DFT results

Calculations on the reaction Hf(N(CH3)2)4(NH2)* → Hf(N(CH3)2)4(NH)* + H* on Hf/N-terminated HfN(100) with harmonic transition-state theory on r2SCAN+rVV10//rev-vdW-DF2 (remark: the same calculation in rev-vdW-DF2 missed its lab check on barriers) yield a log10 of the forward rate constant in s⁻¹ (200 °C) of 2.2, a log10 of the forward rate constant in s⁻¹ (300 °C) of 4.1, a log10 of the forward rate constant in s⁻¹ (400 °C) of 5.4 and a log10 of the backward rate constant in s⁻¹ (300 °C, per site at unit coverages) of -5.2.
Calculations on the reaction Ru(PhEt)(chd)* → Ru(cyclo[CH2CHCHCHCHCH])(PhEt)* + H* on Ru(10-15) precovered with 5.9 CO per nm² (1.69 nm² cell, PhEt: ethylbenzene, chd: 1,3-cyclohexadiene) with harmonic transition-state theory on optB88-vdW//rev-vdW-DF2 (remark: the same calculation in rev-vdW-DF2 missed its lab check on clean surfaces' barriers; a bond is so stretched that an adsorbate may be little more than its pieces; an adsorbate's ring lies on the surface, and has nearly left its metal; may be too fast, as any rise to the separated fragments isn't counted) yield a log10 of the forward rate constant in s⁻¹ (200 °C) of 7.9, a log10 of the forward rate constant in s⁻¹ (300 °C) of 8.7 and a log10 of the forward rate constant in s⁻¹ (400 °C) of 9.3.